First-principles data

## ordered In₀.₅Ga₀.₅P₀.₅As₀.₅ (Pmn2₁)
DFT-PBEsol results
calculated band gap E_g: 0.48 eV

## La4RuCu (Cmmm)
DFT (r2SCAN) results
calculated band gap E_g: 0.00 eV

## As4Se3 (R-3m), at 3 GPa
DFT (LDA) results
calculated band gap E_g: 0.00 eV

## MgPbTi2O6 (Pmm2)
optB88-vdW results
calculated band gap E_g: 2.74 eV

## Mg₄Bi₂O (I4/mmm)
r2SCANh results
calculated band gap E_g: 0.61 eV

## BaPtZn (P6₃/mmc)
hybrid DFT (HSE06) results
calculated band gap E_g: 0.00 eV

## Sc₂AlN₃ (P3̄m1)
HSE03 results
calculated band gap E_g: 1.22 eV

## PdO₂ (R3̄m), in the unit cell of NiO₂
LDA+U results
remark: doubtful: it relaxed to a cell whose proportions differ from the given one's by over 8%
calculated band gap E_g: 1.07 eV